{"compound": "cubic BAs", "space_group": "F-43m", "system": "Cu on B's site, in its lowest form at each charge", "method": "HSE06", "remark": "the spin is unsure; it may have changed its form; not checked against measurements", "(0/-1) charge transition level above the VBM at -1% strain under uniaxial stress along [110], most favorable defect orientation [eV]": 0.332}